Calculated properties

[PET-OMat-S+D3(BJ) (machine-learned potential)] K2SrCd2S4 (C2/m): Θ_D (elastic) = 219.1 K
[PBEsol] monoclinic Sr₂CN₂ClBr (Cm): Θ_D (elastic) = 255.8 K
[PBEsol] orthorhombic Pd₅Pt (Cmmm): Θ_D (elastic) = 283.4 K
[HSE06] tetragonal Li₂MgZnAs₂ (P4̄m2): Θ_D (elastic) = 413.1 K